| Compound | Case | Theory | Remark | Thermochemical threshold at 0 K [eV] |
|---|---|---|---|---|
| gas-phase ion-pair formation e⁻ + SiCpMe3 → SiCpMe2⁺ + CH3⁻ + e⁻ | - | CCSD(T)//ωB97X-D3(BJ) | not checked against measurements | 9.44 |
| gas-phase dissociative ionization e⁻ + BCl2(hmds) → BCl(hmds)⁺ + Cl + 2 e⁻ | hmds: bis(trimethylsilyl)amido | r²SCAN-D4//ωB97X-D3(BJ) | not checked against measurements | 10.25 |
| gas-phase dissociative electron attachment e⁻ + SbCl2(OiPr) → SbCl2 + OiPr⁻ | - | r²SCAN-D4//ωB97X-D3(BJ) | not checked against measurements | 1.36 |
| the gas-phase dissociative ionization e⁻ + Nb(SiMe3)Cl4 → Nb(SiMe3)Cl3⁺ + Cl + 2 e⁻ | - | ωB97M-V//ωB97X-D3(BJ) | not checked against measurements; a ground state's spin is unsure | 10.48 |